First-principles data

- Sc3Ag2Cu (space group P-3m1): PBEsol second-order elastic constant C33 159.2 GPa, second-order elastic constant C44 31.77 GPa, VRH Poisson's ratio 0.336, speed of sound (longitudinal, polycrystalline) 4.754 km s⁻¹, aggregate shear-wave velocity V_S 2.362 km s⁻¹, θ_D^el 298.6 K
- Zr4C2PSe (space group P-6m2): r2SCAN second-order elastic constant C33 336.4 GPa, second-order elastic constant C44 137.7 GPa, VRH Poisson's ratio 0.214, speed of sound (longitudinal, polycrystalline) 7.152 km s⁻¹, aggregate shear-wave velocity V_S 4.312 km s⁻¹, θ_D^el 561.4 K
- Ti2WB2 (space group P4/mbm): r2SCAN second-order elastic constant C33 418.1 GPa, second-order elastic constant C44 187.8 GPa, VRH Poisson's ratio 0.202, speed of sound (longitudinal, polycrystalline) 7.405 km s⁻¹, aggregate shear-wave velocity V_S 4.525 km s⁻¹, θ_D^el 659.4 K
- Ca4SbS2Cl (space group I4/mmm), lattice fixed to that of Ca4AsS2Cl: HSE06 second-order elastic constant C33 110.2 GPa, second-order elastic constant C44 25.00 GPa, VRH Poisson's ratio 0.251, speed of sound (longitudinal, polycrystalline) 5.740 km s⁻¹, aggregate shear-wave velocity V_S 3.310 km s⁻¹, θ_D^el 376.6 K
- NaMgSbCl6 (space group P312): r2SCAN second-order elastic constant C33 27.60 GPa, second-order elastic constant C44 9.50 GPa, VRH Poisson's ratio 0.309, speed of sound (longitudinal, polycrystalline) 3.717 km s⁻¹, aggregate shear-wave velocity V_S 1.955 km s⁻¹, θ_D^el 220.3 K
- YPt2Al (space group P6_3/mmc): HSE06 second-order elastic constant C33 189.2 GPa, second-order elastic constant C44 55.90 GPa, VRH Poisson's ratio 0.350, speed of sound (longitudinal, polycrystalline) 4.164 km s⁻¹, aggregate shear-wave velocity V_S 2.001 km s⁻¹, θ_D^el 253.0 K
- HfZrAsP (space group P-6m2): r2SCAN second-order elastic constant C33 250.5 GPa, second-order elastic constant C44 127.3 GPa, VRH Poisson's ratio 0.247, speed of sound (longitudinal, polycrystalline) 5.555 km s⁻¹, aggregate shear-wave velocity V_S 3.218 km s⁻¹, θ_D^el 397.9 K
- Ta8Ru3Cd (space group P4/mmm): PBEsol second-order elastic constant C33 241.2 GPa, second-order elastic constant C44 97.81 GPa, VRH Poisson's ratio 0.413
- Y2InC (space group P6_3/mmc): PBEsol second-order elastic constant C33 138.7 GPa, second-order elastic constant C44 29.96 GPa, VRH Poisson's ratio 0.293, speed of sound (longitudinal, polycrystalline) 4.545 km s⁻¹, aggregate shear-wave velocity V_S 2.457 km s⁻¹, θ_D^el 290.5 K
- Sr4RhAg3 (space group R-3m): HSE06 second-order elastic constant C33 56.51 GPa, second-order elastic constant C44 16.88 GPa, VRH Poisson's ratio 0.295, speed of sound (longitudinal, polycrystalline) 3.031 km s⁻¹, aggregate shear-wave velocity V_S 1.635 km s⁻¹, θ_D^el 177.1 K
- SrNiSeO6 (space group P312), on the lattice of SrNiTeO6: r2SCAN second-order elastic constant C33 115.5 GPa, second-order elastic constant C44 38.75 GPa, VRH Poisson's ratio 0.238, speed of sound (longitudinal, polycrystalline) 5.868 km s⁻¹, aggregate shear-wave velocity V_S 3.440 km s⁻¹, θ_D^el 480.2 K
- Sr4CaZn (space group P4/mmm): HSEsol second-order elastic constant C33 20.98 GPa, second-order elastic constant C44 9.74 GPa, VRH Poisson's ratio 0.290, speed of sound (longitudinal, polycrystalline) 2.971 km s⁻¹, aggregate shear-wave velocity V_S 1.617 km s⁻¹, θ_D^el 152.5 K
- As2Te3 (space group C2/m): rev-vdW-DF2 (remark: doubtful: it relaxed to a cell whose proportions differ from the given one's by over 8%) second-order elastic constant C33 45.19 GPa, second-order elastic constant C44 13.48 GPa, VRH Poisson's ratio 0.267
- K2TiWN4 (space group I-4): HSE06 second-order elastic constant C33 83.85 GPa, second-order elastic constant C44 27.79 GPa, VRH Poisson's ratio 0.283, speed of sound (longitudinal, polycrystalline) 4.809 km s⁻¹, aggregate shear-wave velocity V_S 2.646 km s⁻¹, θ_D^el 338.6 K
- MgCo4In3 (space group P4/mmm): rVV10 second-order elastic constant C33 185.0 GPa, second-order elastic constant C44 86.37 GPa, VRH Poisson's ratio 0.276, speed of sound (longitudinal, polycrystalline) 5.060 km s⁻¹, aggregate shear-wave velocity V_S 2.815 km s⁻¹, θ_D^el 378.4 K
- La6Co2Pt (space group P-31m): r2SCAN second-order elastic constant C33 29.17 GPa, second-order elastic constant C44 3.11 GPa, VRH Poisson's ratio 0.361, speed of sound (longitudinal, polycrystalline) 2.241 km s⁻¹, aggregate shear-wave velocity V_S 1.044 km s⁻¹, θ_D^el 108.9 K
- YSc2SnC (space group P4/mmm): vdW-DF2 second-order elastic constant C33 171.8 GPa, second-order elastic constant C44 52.89 GPa, VRH Poisson's ratio 0.203, speed of sound (longitudinal, polycrystalline) 5.891 km s⁻¹, aggregate shear-wave velocity V_S 3.598 km s⁻¹, θ_D^el 425.9 K
- KZn4P3 (space group R-3m): PBEsol+D3(BJ) second-order elastic constant C33 102.9 GPa, second-order elastic constant C44 34.91 GPa, VRH Poisson's ratio 0.244, speed of sound (longitudinal, polycrystalline) 5.194 km s⁻¹, aggregate shear-wave velocity V_S 3.024 km s⁻¹, θ_D^el 376.7 K
- ScInSe3 (space group R3m), lattice fixed to that of YInSe3: r2SCAN+D3(BJ) second-order elastic constant C33 21.76 GPa, second-order elastic constant C44 9.42 GPa, VRH Poisson's ratio 0.199
- CaZnGe (space group P6_3/mmc): PBEsol second-order elastic constant C33 57.28 GPa, second-order elastic constant C44 40.46 GPa, VRH Poisson's ratio 0.189, speed of sound (longitudinal, polycrystalline) 4.891 km s⁻¹, aggregate shear-wave velocity V_S 3.028 km s⁻¹, θ_D^el 360.5 K
- Ta4Nb3 (space group P6/mmm), on the lattice of Ta4V3: HSE06 second-order elastic constant C33 520.0 GPa, second-order elastic constant C44 63.66 GPa, VRH Poisson's ratio 0.369, speed of sound (longitudinal, polycrystalline) 5.376 km s⁻¹, aggregate shear-wave velocity V_S 2.447 km s⁻¹, θ_D^el 325.4 K
- Mg2Y3Sn (space group P-3m1): r2SCAN second-order elastic constant C33 119.8 GPa, second-order elastic constant C44 26.65 GPa, VRH Poisson's ratio 0.260, speed of sound (longitudinal, polycrystalline) 4.573 km s⁻¹, aggregate shear-wave velocity V_S 2.603 km s⁻¹, θ_D^el 288.2 K
- La2NOCl (space group P3m1): SG4 second-order elastic constant C33 84.88 GPa, second-order elastic constant C44 35.09 GPa, VRH Poisson's ratio 0.300, speed of sound (longitudinal, polycrystalline) 4.511 km s⁻¹, aggregate shear-wave velocity V_S 2.412 km s⁻¹, θ_D^el 294.2 K
- RbNiO6I (space group P312): LDA+U second-order elastic constant C33 73.41 GPa, second-order elastic constant C44 19.61 GPa, VRH Poisson's ratio 0.311, speed of sound (longitudinal, polycrystalline) 4.832 km s⁻¹, aggregate shear-wave velocity V_S 2.532 km s⁻¹, θ_D^el 344.3 K